Formula	Space group	Theory	Shear modulus μ [GPa]	Young's modulus (Y) [GPa]	Poisson's ratio σ	Calculated density [g cm⁻³]	Incompressibility K [GPa]	A^U
Pd6B	C2/c, no. 15	r2SCAN	41.9	116	0.39	11	173	0.43